Simulation summary

| Crystal | Symmetry | Case | Functional | Remark | Result |
|---|---|---|---|---|---|
| an intermediate of the gas-phase ligand exchange Nb(CH3)3Cl2 + AlH3 → NbH(CH3)3Cl + AlH2Cl | - | singlet, with both the old and the new bonds | ωB97M-V//ωB97X-D3(BJ) | not checked against measurements | enthalpy at 298 K with respect to the infinitely separated reactants -102.4 kJ/mol |
| AlN(0001), with NH2 on three in four of the top Al atoms and NH3 on the rest | - | reaction N-H* + Ru(EtCp)(dmpd) → N-Ru(dmpd)* + EtCpH (Ru(EtCp)(dmpd) = (2,4-dimethylpentadienyl)(ethylcyclopentadienyl)ruthenium), 1.00 nm² cell, gas at 10 Pa | transition-state theory on HSE06-D3(BJ)//r2SCAN+rVV10 | r2SCAN+rVV10 missed its lab check on sticking probabilities; crowded by its periodic images; the polar slab has an unscreened field; with estimated vibrations | log10 of the rate constant from the adsorbed state in s⁻¹ at 250 °C -22.9 |
| homogeneous gas reaction in which Co(CO)$_{3}$ oxidatively adds HI to afford CoHI(CO)$_{3}$ | - | - | ωB97X-D3(BJ) | the path may end in a higher isomer of the product | net atomic charge of Co in the product from Hirshfeld population analysis -0.01 e |
| gaseous Si(OMe)2(OEt) | - | name: ethoxodimethoxosilicon | ωB97X-D3(BJ) | - | net Hirshfeld charge on the Si atom 0.40 e; Hirshfeld charge summed over the atoms of a single methoxo ligand -0.13 e; Hirshfeld charge of the OEt ligand -0.13 e; Hirshfeld spin density on Si 0.70; Hirshfeld spin population per methoxide ligand 0.1; OEt Hirshfeld spin population 0.10 |
| gas-phase reaction InEt → In + Et | - | - | a collision-limit estimate on ωB97M-V//PBE0-D3(BJ) | not checked against measurements; spin-orbit coupling is treated only roughly | log10 k$_{∞}$ (s⁻¹), upper bound, 200 °C -4.5; log10 k$_{∞}$ (s⁻¹), upper bound, 300 °C -0.9; log10 k$_{∞}$ (s⁻¹), upper bound, 400 °C 1.7 |
| an interstitial N2 molecule in amorphous In-Ga-Zn oxide (In:Ga:Zn = 1:3:2) | - | at a site beside a void where it rests at charge 0 as an N2 molecule, with N bonded to Zn at 2.29 Å, and N bonded to no metal, Fermi level at the conduction band minimum, against N2 gas | HISS | a learned potential made the glass; not checked against measurements; without dispersion; one site in one model | charged-state formation energy (q = 0) 1.83 eV |
| otherwise clean Si(001)-2×1, with one Ge atom just under the site | - | reaction SiH3* → SiH2* + H* (decomposition of an adsorbed fragment; the group's H moves to a surface Si atom that is three or more bonds from its site, and its Si atom bonds to a surface Si atom that is bonded to its site) at the two atoms of one dimer (Si-SiH3 and Si-H), 2.36 nm² cell | HSE06-D3(BJ)//r2SCAN+rVV10 | r2SCAN+rVV10 missed its lab check on barriers; a bare dimer is flat rather than buckled in some state; a spin crossing wasn't calculated; a structure isn't fully relaxed; its electronic state is in doubt; the product isn't quite the equation's | ΔE‡_rev (referenced to an intermediate) 0.42 eV |
| W-substituted InGaZnO$_{4}$ (R3m, 25% of the Zn sublattice, 3.1×10²¹ cm⁻³) | - | crystal with Ga and Zn in separate layers, periodic array of neutral dopants, at the undoped r2SCAN lattice, site symmetry m, no spin-orbit coupling | HSE06 on r2SCAN geometries | not checked against measurements; another form is close in energy, and other methods may prefer it; the valence band edge is ill-defined | mean energy of the second-lowest majority-spin W d level in the conduction band (above the valence band edge) 3.51 eV; bottom of the second-lowest majority-spin W d level in the conduction band (above the valence band edge) 3.13 eV; top of the second-lowest majority-spin W d level in the conduction band (above the valence band edge) 3.63 eV; filling of the second-lowest majority-spin W d level in the conduction band 100 %; share on W of the second-lowest majority-spin W d level in the conduction band 58 % |
| gas-phase ion-pair formation e⁻ + Mo(O)EtCl → MoEtCl⁺ + O⁻ + e⁻ | - | - | CCSD(T)//ωB97X-D3(BJ) | not checked against measurements; some of this molecule's thresholds have a large triples correction; a ground state's spin is unsure | thermochemical onset at 0 K 12.85 eV |
| low-density amorphous InGaZnO$_{4}$ (5.53 g/cm³) | - | O atom (bonded to 3 In and 1 Ga at 1.84 to 2.61 Å), defect-free, quenched sample 5 | r2SCAN with semicore states | such values missed their lab check; a learned potential made the glass | NQCC C_Q for ¹⁷O 3.58 MHz |
| amorphous In-Ga-Zn oxide (In:Ga:Zn = 1:3:6) | - | H atom (of a hydroxyl; nearest O at 0.965 and 2.64 Å; its O has Ga at 1.89 Å (which has 4 O), Zn at 2.06 Å (4 O)) at interstitial H (charge +1; as a hydroxyl; nearest metals Ga at 2.4 Å, Zn at 2.6 Å, Zn at 2.7 Å, Zn at 2.8 Å and Ga at 3.2 Å) | LAK on r2SCAN geometries | such values missed their lab check, which had only other elements; a learned potential made the glass | ²H quadrupolar coupling constant (C_Q) 0.306 MHz; quadrupolar asymmetry 0.07 |
| rutile stannic oxide | P4$_{2}$/mnm, #136 | gallium dopant on a tin site (GaSn), charge +1, spin 1, about C2v symmetry, nucleus: O with 2 Sn at 2.19 Å and 1 Ga at 2.21 Å, with the most spin, mean of 2 alike | r2SCAN on HSE06 geometries | in a test radical the isotropic part was over 25% off the all-electron value | Fermi contact hyperfine coupling a$_{iso}$ of ¹⁷O -46.9 MHz; oxygen-17 anisotropic hyperfine constant b, defined by A∥ = a + 2b -58.3 MHz |
| an N vacancy near the interface of SiO2 on Si3N4 | - | 5.0 Å into the amorphous Si3N4 from interface 2, at a site bonded to 3 Si | HSE06 hybrid DFT | one site in one model; a metastable level; the glass itself may hold the carrier; this method missed its lab check; includes rebonding | vertical transition level relative to the a-Si$_{3}$N$_{4}$ valence band maximum, q = 0 → -1 3.28 eV; E$_{rel}$ (q: 0 → -1, after the vertical transition) 2.33 eV; total mass-weighted displacement, 0/-1 6.1 amu^½ Å |
| amorphous 1:2:1 indium-gallium-zinc oxide | - | In atom (bonded to 6 O at 2.10 to 2.29 Å), defect-free, quenched sample 3 | LAK on r2SCAN geometries | such values missed their lab check, which had only other elements; a learned potential made the glass | QCC C_Q for In-115 93 MHz |
| bare TiN(100) surface | - | ordered monolayer of the carboxylic acid C13H10O2 (R-COOH → RCOO* + ½ H2, R = biphenyl-4-yl), 3.74 molecules per nm², 1 per cell | rev-vdW-DF2 | this kind of calculation missed its lab check | adlayer thickness from the outermost atom of the uncoated surface to that of the adsorbates, disregarding hydrogen 10.5 Å |
| monoclinic (P21/c) ZrO2 with Lu on 3.12% of the cation sites and Nb on 3.12% of the cation sites | - | stress-free, one quasi-random Zr30LuNbO64 cell | r2SCAN+rVV10 | - | ECN of Lu 6.8; mean bond length around Lu 2.223 Å; ECN of Zr 6.7; mean bond length around Zr 2.142 Å; ECN of Nb 6.4; mean bond length around Nb 2.043 Å |
| clean Cu(111) | - | HfI4 adsorbed on a full inhibitor layer of acetylacetone (enol) (bound by Hacac → C5H7O2* + ½ H2; 2.7 per nm²), less one molecule per cell,, 1.48 nm² cell | r2SCAN+rVV10 | not checked against measurements; the inhibitors move aside, over an unknown barrier | adsorption energy for molecular (undissociated) adsorption, negative if favourable -3.62 eV |
| a shorted capacitor of wurtzite Al0.67Sc0.33N (0001) between Ta(111) electrodes | - | 8 cation planes thick, ordered alloy with zigzag chains of the rarer cation, bcc Ta strained to fit the film, single domain | r2SCAN+rVV10 | not checked against measurements | average out-of-plane polar cation–anion displacement in the bulk 0.50 Å |
| O at a subsurface interstitial site of Si-terminated CoSi$_{2}$(111) | - | the most weakly bound atom of an adsorbed layer of 10.1 O atoms/nm² (5 per cell), with the others left on the surface, most stable site 2.58 to 5.16 Å deep | r2SCAN+rVV10 on rescaled rev-vdW-DF2 geometries | the same calculation in rev-vdW-DF2 missed its lab check on pure metals; the thin clean slab is slightly more stable with its upper planes slid; the layer reconstructs the surface, and other reconstructions may be lower; metastable, as a structure with a displaced host atom lies lower; reference state: metastable, as a structure with a displaced host atom lies lower | ΔE vs. O(ads) 1.51 eV |
| gaseous ZrCl4 | - | name: zirconium tetrachloride | B2GP-PLYP-D3(BJ)//ωB97X-D3(BJ) | not checked against measurements | adiabatic ionisation potential (AIP) 11.29 eV; vertical electron affinity 0.92 eV; adiabatic electron affinity (AEA) 1.53 eV; anion vertical detachment energy 2.14 eV |
| Ir(cyclo[CCH2CH2CHCHCH2CH2CH])(EtCp) adsorbed on Ir(211) | - | - | rev-vdW-DF2 | - | net Bader charge of the adsorbate -0.27 e; work function change upon adsorption at one adsorbate per 1.82 nm² -1.33 eV; top harmonic vibrational frequency of the adsorbed species 3096 cm-1 |
| zinc-blende boron phosphide | F$\bar{4}$3m, #216 | arsenic dopant on a boron site (AsB), in the growth that favours it most, with chemical potentials relative to the elements of 0 eV for As and -0.96 eV for B | r2SCAN with HSE06 band edges | not converged with the cell's size; not checked against measurements | formation energy at the VBM for charge state +2 1.48 eV; formation energy at the VBM for charge state +1 2.45 eV; formation energy at the VBM for charge state 0 3.93 eV; defect formation energy at mid-gap 3.43 eV |
| bare alpha-Al$_{2}$O$_{3}$ (0001) | - | surface Al atom (bonded to 6 O; 0.7 Å below the adsorbate-free surface's top heavy atom) beside reacted SiH3Cl (split into SiH3 (on O) and Cl (on Al)), coverage 0.73 per nm² | r2SCAN ΔSCF on r2SCAN+rVV10 geometries | its lab check passed, but had no case like this; other products may be lower | ΔBE(Al 2p3/2) vs. the substrate peak 0.06 eV; initial-state Al 2p3/2 chemical shift referenced to the substrate signal -0.08 eV; final-state term of ΔE$_{B}$(Al 2p3/2) relative to the substrate peak 0.14 eV |
| a free-standing (-101) film of 8 cation layers cut from monoclinic (P21/c) HfO2 | - | 1×2 cell, bare | r2SCAN+rVV10 | not checked against measurements | abs. IP polar displacement, cations vs. anions, film center 0.023 Å; size of the out-of-plane polar shift between the cation and anion sublattices in the middle of the film 0.000 Å |